First-principles data

r2SCAN meta-GGA predicts that monoclinic nickel platinum silicide (NiPt3Si4) (#11) has a nickel electric field gradient (V_zz) of -2.68 ×10²¹ V/m², an asymmetry parameter η of the Ni EFG tensor of 0.21, a magnitude of C_Q(Ni) of 10.5 MHz and a highest ν_NQR(Ni) of 5.29 MHz.
r2SCAN meta-GGA predicts that HfMoSn (I4mm) has a hafnium electric field gradient (V_zz) of -8.16 ×10²¹ V/m², an asymmetry parameter η of the Hf EFG tensor of 0.00, a magnitude of C_Q(Hf) of 665 MHz, a highest ν_NQR(Hf) of 142 MHz, a molybdenum electric field gradient (V_zz) of -7.64 ×10²¹ V/m² and an asymmetry parameter η of the Mo EFG tensor of 0.00.